{"formula": "HfZrO4", "sg": "C2/m", "case": "sheet, 2 layers", "xc": "rev-vdW-DF2", "VBM depth below vacuum [eV]": 8.12}
{"formula": "polar orthorhombic ZrO₂", "case": "(100) facet, 13.1 Å film", "xc": "rev-vdW-DF2", "VBM depth below vacuum [eV]": 7.49}
{"formula": "2H-MoTe₂", "case": "two-dimensional structure, 3 layers", "xc": "HSE06@PBE", "VBM depth below vacuum [eV]": 4.88, "experiment": "MoTe2 (P63/mmc): ionisation energy 4.9 eV ((0001) face, photoemission)"}
{"formula": "In₂TeSe", "case": "two-dimensional structure", "xc": "DFT-PBEsol", "remark": "doubtful", "VBM depth below vacuum [eV]": 5.62}